| Compound | Symmetry | System | Theory | Remark | Result |
|---|---|---|---|---|---|
| LiF | Fm-3m | (211) surface, 15.5 Å slab, with a stepped cut in a cell of 5.64 × 6.91 Å, for the Li atom 1.52 Å below the outermost atom | r2SCAN | the clean faces are a reconstruction, which may need heat to form | Bader charge 0.91 e; d_min(Li-F) 1.832 angstrom |
| In-Ga-Zn oxide (amorphous, 2:1:3 metal atomic ratio) | - | O atom (bonded to 1 In, 1 Ga and 1 Zn; 3.11 Å from the defect) at interstitial H (charge -1; as a hydroxyl; nearest metals Zn at 2.6 Å, Zn at 2.6 Å, In at 2.6 Å, In at 2.8 Å and In at 2.8 Å) | HSE06 on r²SCAN geometries | such values missed their lab check; a learned potential made the glass; it may ionize in a larger cell; metals trap two of the electrons, and in HSE06 such forms are almost never as stable as charge +1; includes a lasting rearrangement of the glass | ¹⁷O quadrupole coupling C_Q (eQV_zz/h) 5.30 MHz |
| amorphous indium-zinc oxide (2:1 In:Zn) | - | O atom (bonded to 3 In and 1 Zn; 3.70 Å from the defect) at an O vacancy (charge +2; the missing O was bonded to 3 In and 1 Zn; nearest metals Zn at 2.0 Å, In at 2.4 Å, In at 2.5 Å, In at 2.6 Å and In at 3.3 Å) | r2SCAN | such values missed their lab check; a learned potential made the glass | ¹⁷O quadrupole coupling C_Q (eQV_zz/h) 2.57 MHz; asymmetry parameter of the nuclear quadrupole interaction 0.29 |
| amorphous gallium-zinc oxide (1:1 Ga:Zn) | - | O atom (bonded to 2 Ga and 1 Zn at 1.79 to 2.11 Å), melt-quench model no. 5, without defects | HSE06 on r²SCAN geometries | such values missed their lab check; a learned potential made the glass | ¹⁷O quadrupole coupling C_Q (eQV_zz/h) 5.87 MHz |
| W(CO)₄(thf) → W(CO)₄ + thf in the gas phase | - | thf: tetrahydrofuran | ωB97M-V//ωB97X-D3(BJ) | not checked against measurements | bond dissociation energy D_0 1.55 eV |
| In-Ga-Zn oxide (amorphous, 1:3:2 metal atomic ratio) | - | Ga atom (bonded to 4 O at 1.83 to 1.88 Å), melt-quench model no. 8, without defects | r2SCAN | such values missed their lab check; a learned potential made the glass | gallium-71 quadrupolar coupling C_Q 11.3 MHz; asymmetry parameter of the nuclear quadrupole interaction 0.88 |
| the reaction Cu(P(CH3)3)(acac)* → Cu(CH3C(O)CHC(CH2)O)(P(CH3)3)* + H* on Al-terminated θ-CuAl2(001) precovered with 5.5 C2H5 per nm² | - | 1.83 nm² cell, acac: acetylacetonate | optB88-vdW//rev-vdW-DF2 | the same calculation in rev-vdW-DF2 missed its lab check on clean surfaces' barriers; the surface itself rearranges; the layer rearranges into a higher form than its reference, and a lower one may exist; it binds differently on the clean surface | transition-state energy relative to that on the clean surface, both referenced to the gas phase 2.70 eV |
| 4H-silicon carbide | - | Sc(Si)–Cᵢ, 4H, Si(k) site, q = -2, S = 1/2, approx. Cs symmetry | DD-PBE0 on HSE06 geometries | - | total carbon spin population 0.69 electrons; total scandium spin population 0.13 electrons; total silicon spin population 0.18 electrons |
| amorphous In₂O₃ | - | In atom (bonded to 6 O; 2.78 Å from the defect) at interstitial H (charge -1; as a hydroxyl; nearest metals In at 2.6 Å, In at 2.7 Å, In at 2.8 Å, In at 3.5 Å and In at 3.6 Å) | HSE06 on r²SCAN geometries | such values missed their lab check, which had only other elements; a learned potential made the glass; the structure isn't a minimum in HSE06; it may ionize in a larger cell; metals trap two of the electrons, and in HSE06 such forms are almost never as stable as charge +1; includes a lasting rearrangement of the glass | ¹¹⁵In nuclear quadrupole coupling constant (C_Q) 265 MHz |
| wurtzite GaN | P63mc | Ge on Ga's site next to interstitial N, charge +1, spin 1/2, about C1 symmetry, nucleus: Ge with 4 N at 1.80 to 1.88 Å, part of the defect, 2.66 Å from the atom with the most spin | HSE06 | - | Voronoi spin population of the atom 0.022 electrons; l = 0 projected spin population in the atom's PAW sphere 0.007 electrons; p-orbital spin population in the atom's PAW sphere 0.017 electrons; atomic d spin population ρ_d (PAW sphere) 0.006 electrons |
| wz-AlN:Ca,Si with 16.7% Ca and 16.7% Si as percentages of all cation sites | - | (0001) epitaxial film, +1% biaxial strain, alloy modeled by one Al₃₂Ca₈Si₈N₄₈ SQS, polarization reversal of 48 formula units along the lowest path found without constraints | r²SCAN+rVV10 | not checked against measurements | polarization switching barrier 67.2 meV per formula unit |
| hydroxyl-covered (0001) facet of hexagonal-phase La₂O₃ (10.0 OH/nm²) | - | band of the O-H stretch of weakly hydrogen-bonded OH bonded to two La (one mode per cell) at the reacting site before the step O-H* + MoO2Cl2 → O-MoO2Cl* + HCl, slab model with a cell area of 1.2 nm² | PBEsol | not checked against measurements; one of several forms of this termination | infrared intensity per cell for polarization perpendicular to the surface 0.1 km/mol |
| polar o-Hf₀.₇₅Zr₀.₂₅O₂ with 6.25% of the cations replaced by Ti | - | cell and ions relaxed to zero stress, single Hf₂₃Zr₇Ti₂O₆₄ SQS cell | r²SCAN+rVV10 | - | effective coordination number of O 3.4; average bond distance of O to its bonded neighbors 2.123 angstrom |
| SnF4(001) | - | top Sn atom (originally bonded to 6 F) carrying 4 OCH3 (the surface has 4 F fewer), 1.65 nm² cell | r²SCAN+rVV10 | a state may be metastable | Bader charge of the Sn atom 2.65 e; total Bader charge of the ligands -2.33 e; outward shift of the Sn atom 0.58 angstrom; minimum bond length of the Sn atom to the surface 2.14 angstrom; number of surface atoms still bonded to the Sn atom 1 |
| 4H-SiC (P63mc) with In on 0.781% of the Si sites (3.8×10²⁰ cm⁻³) | - | periodic array of neutral dopants, site beside 4 C (hexagonal), at the undoped r2SCAN lattice, site symmetry 3m, no spin-orbit coupling | r2SCAN | not checked against measurements; another form is close in energy, and other methods may prefer it; its carriers are neither clearly free nor bound | net magnetic moment per dopant 0.38 μ_B; magnetisation projected onto the In atom 0.02 μ_B; magnetization on the sites adjacent to In 0.10 μ_B |
| CO₂ on Ge(100)-(2×1) where every dimer carries one OH on one atom and one H on the other, the OH always on the same side of the row | - | molecular adsorption, coverage 0.78 nm⁻² | ωB97M-V//r²SCAN+rVV10 | not checked against measurements | ΔE_ads (negative means binding) -0.33 eV |
| H diffusing outward at the Co(0001) surface in the ferromagnetic state | - | the weakest-bound atom of a 14.7 H atoms/nm² adlayer (7 per cell), others kept on the surface, from its most stable site 2.15–4.3 Å deep to its most stable site within 2.15 Å below the surface, tunnelling neglected | r²SCAN+rVV10 + harmonic transition-state theory on rescaled rev-vdW-DF2 geometries and vibrations | not checked against measurements | log10 of the rate coefficient in 1/s at 200 °C 4.9; log10 of the rate coefficient in 1/s at 300 °C 6.3; log10 of the rate coefficient in 1/s at 400 °C 7.3 |
| initially bare monoclinic WO3(001), after adsorbing 0.9 HCl per nm² | - | 1.08 nm² cell | r²SCAN+rVV10 | - | mean QTAIM (Bader) atomic charge of added Cl bonded to 1 W -0.58 e; r(Cl-W), average bond length for added Cl atoms bonded to 1 W 2.518 angstrom |
| a-InGaZnO₄ obtained at a quenching rate of 3 K ps⁻¹ | - | Ga atom (bonded to 5 O at 1.87 to 2.14 Å), melt-quench model no. 6, without defects | HSE06 on r²SCAN geometries | such values missed their lab check; a learned potential made the glass | gallium-71 quadrupolar coupling C_Q -18.0 MHz |
| amorphous Ga₂O₃ | - | O atom (bonded to 4 Ga; 3.79 Å from the defect) at interstitial H (charge -1; as H on metal; nearest metals Ga at 1.7 Å, Ga at 1.9 Å, Ga at 2.8 Å, Ga at 3.2 Å and Ga at 3.3 Å) | r2SCAN | such values missed their lab check; a learned potential made the glass; usually not the lowest form at this charge | ¹⁷O quadrupole coupling C_Q (eQV_zz/h) -2.25 MHz; asymmetry parameter of the nuclear quadrupole interaction 0.78 |
| Si DB backed by three Si atoms near the Si(001)/HfO₂ interface | - | 0.6 Å into the Si from interface 1, the upper (001) face of Si against HfO2, total charge 0, reaction: Si-H + HF → Si-F + H2 | HSE06 | one path at one site in one model; an end point may not be fully relaxed; more than one step, with one saddle converged; not checked against measurements | ΔE_TS relative to a lone neutral passivated DB and HF gas 1.59 eV |
| H at the Al Σ3 (111)[11̄0] symmetric tilt GB (fcc) | - | 0.83 nm² per solute atom | RPBE | only its sign in r2SCAN was checked against measurements | solute-induced change in the work of separation per solute atom in the Rice-Wang model, lowest-energy site on either fracture surface (negative = embrittling) -0.48 eV |
| β-Si₃N₄(0001) covered with NH₂ (6.0 nm⁻²) and NH (6.0 nm⁻²) | - | band of the scissor of CH2 bonded to C and Ru (mixed with the antisymmetric deformation of CH3 bonded to C; 2 modes per cell) at the reacting site after the step Ru(dmbd)(CO)3 → Ru(dmbd)(CO)2* + CO (dmbd = 2,3-dimethylbutadiene), slab model with a cell area of 1.5 nm² | r²SCAN+rVV10 | not checked against measurements; the product may have lower forms | infrared intensity per cell for polarization perpendicular to the surface 1.4 km/mol |
| reaction chd* → cyclo[CH2CHCHCHCHCH]* + H* on Ru(0001) precovered with 2.9 tmm per nm² | - | 1.02 nm² cell, chd: 1,3-cyclohexadiene, tmm: trimethylenemethane | r²SCAN+rVV10//rev-vdW-DF2 | the same calculation in rev-vdW-DF2 missed its lab check on clean surfaces' barriers | activation energy from the adsorbed reactant 0.44 eV; transition-state energy relative to the gas-phase reactant -0.02 eV |
| tetragonal rutile stannic oxide | - | B(Sn), q = -1, off-site relaxation to a geometry resembling B_i + neighboring vacancy | HSE06 (partly with r²SCAN force constants) + T-matrix | not checked against measurements; the defect's scattering is probably a little low; a charged defect's resonance can depend on the cell's size | lowest phonon scattering resonance frequency (sharp or broad) from phase-shift analysis 3.1 THz |
| amorphous gallium-zinc oxide (2:1 Ga:Zn) | - | Ga atom (bonded to 4 O; 3.63 Å from the defect) at interstitial H (charge -1; as a hydroxyl; nearest metals Ga at 2.4 Å, Ga at 2.4 Å, Ga at 2.6 Å, Ga at 2.9 Å and Ga at 3.0 Å) | LAK on r²SCAN geometries | such values missed their lab check; a learned potential made the glass; metals trap two of the electrons; includes a lasting rearrangement of the glass | gallium-71 quadrupolar coupling C_Q 14.7 MHz |
| clean (1̄11) face of ZrO₂ in the monoclinic phase | - | O atom (bonded to C and Si) of intact adsorbed Si(OEt)4, coverage = 0.75/nm2 | HSE06 ΔSCF on r²SCAN+rVV10 geometries | its lab check passed, but had no case like this | BE(O 1s) relative to E_vac of the surface prior to adsorption (single-line experimental calibration) 537.15 eV; XPS chemical shift of O 1s from the substrate component 1.97 eV |
| Mo interstitial in a-Y₂Si₂O₇ | - | mean over the most stable site of each cell | r²SCAN+rVV10 on r²SCAN geometries | not checked against measurements; a learned potential made the glass | transition level ε(5+/4+) measured from the VBM 0.72 eV; transition level ε(4+/3+) measured from the VBM 1.44 eV; transition level ε(3+/2+) measured from the VBM 2.41 eV; transition level ε(2+/1+) measured from the VBM 2.90 eV; transition level ε(1+/0) measured from the VBM 3.45 eV |
| short-circuited capacitor of tetragonal P4mm KNbO₃(001) with VN(001) electrodes | - | 16 cation planes thick, ending in NbO2 below and KO above, rock-salt VN strained to fit the film, started as one domain, polarized toward the top interface, polarity named as it started | r²SCAN+rVV10 | the same calculation in HSE06 missed its lab check; the film split into two opposed domains, so its polarization and field are only means; carriers spilled into the film in r2SCAN+rVV10, so barriers and fields reflect a pinned band edge, not the interface; rough, as the potential in the film isn't linear | Schottky barrier for electrons Φ_Bn (P away from the contact) -0.33 eV; electron barrier Φ_e at the interface with positive bound polarization charge -0.68 eV; hole barrier height for polarization directed away from the interface 2.25 eV; hole barrier height for polarization directed toward the interface 2.60 eV |
| HI adsorbed on Ru/Si-terminated CsCl-type RuSi(110) precovered with 5.1 I per nm² | - | 0.97 nm² cell | optB88-vdW//rev-vdW-DF2 | the same calculation in rev-vdW-DF2 missed its lab check on clean surfaces | binding energy to the surface (negative if bound) -0.53 eV; adsorption energy difference from the bare surface (positive if weaker) 0.02 eV |
| GaSb (gallium antimonide) | - | Ti(Ga), net magnetization 1 μB (q = 0), 2 μB (q = -1) | HSE06 | such barriers missed their lab check, and real ones can be far lower | electron capture barrier E_b (classical, CCD, initial charge state q = 0) 0.22 eV; electron capture barrier from Marcus theory (initial charge state 0) 0.21 eV; activation barrier for capture of a hole at charge -1, Marcus model 0.85 eV |
| reaction WO2Cl2(g) + 3/2 N2H4(g) → W(s) + 3/2 N2(g) + 2 HCl(g) + 2 H2O(g) | - | - | optB88-vdW//rev-vdW-DF2 | this method missed its lab check, putting depositions too far uphill | reaction energy (electronic) 0.64 eV; ΔG_rxn (200 °C, each gas at 1 bar) -1.64 eV; ΔG_rxn (300 °C, each gas at 1 bar) -2.04 eV; ΔG_rxn (400 °C, each gas at 1 bar) -2.44 eV |